PtGe<sub>2</sub> on BeTe(001)
functional: r2SCAN with HSE06 band edges
remark: this method failed a lab check: a barrier's change between two contacts on one III–V crystal; this method failed a lab check: a barrier's change between two nitrides or other such compounds on Si or Ge
electron Schottky barrier: 1.88 eV
hole Schottky barrier: 0.53 eV

HfRh on ZnTe(001)
functional: r2SCAN with HSE06 band edges
remark: this method failed its lab check
electron Schottky barrier: 0.70 eV
hole Schottky barrier: 1.26 eV

Bi on InAs(100)
functional: r2SCAN with HSE06 band edges
remark: this method failed a lab check: a barrier's change between two contacts on one III–V crystal; this method failed a lab check: a barrier's change between two nitrides or other such compounds on Si or Ge
electron Schottky barrier: -0.19 eV
hole Schottky barrier: 0.44 eV

ScB<sub>12</sub> on AlN(000-1)
functional: r2SCAN with HSE06 band edges
remark: this method failed its lab check
electron Schottky barrier: 1.62 eV
hole Schottky barrier: 3.99 eV

Bi(0001) on LaOCl(001) (matlockite structure)
functional: r2SCAN+rVV10 with HSE06 band edges
electron Schottky barrier: 2.09 eV

GaF<sub>3</sub>(01-12) covered by Mg(10-10)
functional: r2SCAN+rVV10 with HSE06 band edges
remark: this method failed a lab check: a barrier's change between two metals on one substrate
electron Schottky barrier: 0.20 eV
hole Schottky barrier: 7.56 eV

Ba<sub>2</sub>ZrO<sub>4</sub>(001) covered by MoN(10-10)
functional: r2SCAN+rVV10 with HSE06 band edges
remark: this method failed a lab check: a barrier's change between two metals on one substrate
electron Schottky barrier: 0.83 eV
hole Schottky barrier: 3.78 eV

amorphous Al2Hf2O7 on AlGaAs2
functional: r2SCAN with hybrid band edges
remark: a learned potential made the glass; this method failed its lab check
electron injection barrier: 1.579 eV
hole injection barrier: 3.327 eV